Simulation summary

Within PET-OMAD-S (machine-learned potential), Al3AgIrMo3 (P3m1) is found to have an elastic constant C44 of 44.53 GPa, a Poisson's ratio (Hill average) of 0.343, a longitudinal speed of sound in a polycrystal of 5.260 km/s, a transverse speed of sound in a polycrystal of 2.570 km/s and an elastic Debye temperature of 339.8 K.
K3Ta2SbO9 (P-3m1) was studied in MACE-MPA-0 (machine-learned potential), where its elastic constant C44 equals 125.0 GPa, its Poisson's ratio (Hill average) equals 0.220, its longitudinal speed of sound in a polycrystal equals 7.023 km/s, its transverse speed of sound in a polycrystal equals 4.206 km/s and its elastic Debye temperature equals 588.8 K.
Within DFT-r2SCAN, chalcopyrite MgGeP2 is found to have an elastic constant C44 of 51.33 GPa, a Poisson's ratio (Hill average) of 0.288, a longitudinal speed of sound in a polycrystal of 6.325 km/s, a transverse speed of sound in a polycrystal of 3.451 km/s and an elastic Debye temperature of 409.1 K.
Within PET-OMAD-S+D3(BJ) (machine-learned potential), MgHg2Zn3Se6 (P3m1) is found to have an elastic constant C44 of 13.87 GPa, a Poisson's ratio (Hill average) of 0.368, a longitudinal speed of sound in a polycrystal of 3.589 km/s, a transverse speed of sound in a polycrystal of 1.638 km/s and an elastic Debye temperature of 190.0 K.
PbZnAg2Te4 (I-42m) was studied in PET-MAD-S 1.6 (machine-learned potential), where its elastic constant C44 equals 18.52 GPa, its Poisson's ratio (Hill average) equals 0.372, its longitudinal speed of sound in a polycrystal equals 3.024 km/s, its transverse speed of sound in a polycrystal equals 1.364 km/s and its elastic Debye temperature equals 142.7 K.
Within PET-OMAD-S (machine-learned potential), BeNaP (P-6m2) is found to have an elastic constant C44 of 16.85 GPa, a Poisson's ratio (Hill average) of 0.211, a longitudinal speed of sound in a polycrystal of 6.996 km/s, a transverse speed of sound in a polycrystal of 4.234 km/s and an elastic Debye temperature of 540.2 K.
Pt3Cd2Cu (P-3m1) was studied in MACE-MPA-0 (machine-learned potential), where its elastic constant C44 equals 42.00 GPa, its Poisson's ratio (Hill average) equals 0.372, its longitudinal speed of sound in a polycrystal equals 3.854 km/s, its transverse speed of sound in a polycrystal equals 1.741 km/s and its elastic Debye temperature equals 230.5 K.
Ta3Nb2Au (P4/mmm) was studied in SevenNet-l3i5 (machine-learned potential) (remark: doubtful: it relaxed to a cell whose proportions differ from the given one's by over 8%), where its elastic constant C44 equals 39.02 GPa, its Poisson's ratio (Hill average) equals 0.421, its longitudinal speed of sound in a polycrystal equals 4.060 km/s, its transverse speed of sound in a polycrystal equals 1.503 km/s and its elastic Debye temperature equals 192.7 K.
Within PET-OMat-S (machine-learned potential), ordered W1.5Mo1.5Rh (P-4m2) is found to have an elastic constant C44 of 120.5 GPa and a Poisson's ratio (Hill average) of 0.391.
Within MACE-MPA-0 (machine-learned potential), RhNiBaP2 (I-4m2) is found to have an elastic constant C44 of 32.71 GPa, a Poisson's ratio (Hill average) of 0.285, a longitudinal speed of sound in a polycrystal of 4.313 km/s, a transverse speed of sound in a polycrystal of 2.366 km/s and an elastic Debye temperature of 291.0 K.
Within DFT-r2SCAN, Mo2VNb (Fm-3m) is found to have an elastic constant C44 of 51.55 GPa, a Poisson's ratio (Hill average) of 0.357, a longitudinal speed of sound in a polycrystal of 6.025 km/s, a transverse speed of sound in a polycrystal of 2.844 km/s and an elastic Debye temperature of 381.9 K.
Within SevenNet-l3i5 (machine-learned potential), CuNiZrSi2 (I-4m2) is found to have an elastic constant C44 of 59.40 GPa, a Poisson's ratio (Hill average) of 0.350, a longitudinal speed of sound in a polycrystal of 6.064 km/s, a transverse speed of sound in a polycrystal of 2.916 km/s and an elastic Debye temperature of 403.5 K.
Within MACE-MPA-0 (machine-learned potential), MgScRh (P-62m) is found to have an elastic constant C44 of 47.76 GPa, a Poisson's ratio (Hill average) of 0.367, a longitudinal speed of sound in a polycrystal of 4.921 km/s, a transverse speed of sound in a polycrystal of 2.257 km/s and an elastic Debye temperature of 286.4 K.
Within MACE-MPA-0 (machine-learned potential), Zn4TiSc3 (P4/mmm) is found to have an elastic constant C44 of 70.14 GPa, a Poisson's ratio (Hill average) of 0.249, a longitudinal speed of sound in a polycrystal of 4.897 km/s, a transverse speed of sound in a polycrystal of 2.830 km/s and an elastic Debye temperature of 358.6 K.
CrBa2O4 (I4/mmm) was studied in SevenNet-l3i5 (machine-learned potential), where its elastic constant C44 equals 36.87 GPa, its Poisson's ratio (Hill average) equals 0.303, its longitudinal speed of sound in a polycrystal equals 4.519 km/s, its transverse speed of sound in a polycrystal equals 2.402 km/s and its elastic Debye temperature equals 319.3 K.
Be2CuInTe4 (I-42m) was studied in PET-OMat-S (machine-learned potential), where its elastic constant C44 equals 37.39 GPa, its Poisson's ratio (Hill average) equals 0.262, its longitudinal speed of sound in a polycrystal equals 3.971 km/s, its transverse speed of sound in a polycrystal equals 2.255 km/s and its elastic Debye temperature equals 249.6 K.